Within r2SCAN, SrMnBiF (P4/nmm) is found to have a total magnetic moment per atom of 0.00 μB per atom.
Within PBE, Ca2PbO4 (calcium plumbate) (Pbam) is found to have a total magnetic moment per atom of 0.00 μB per atom.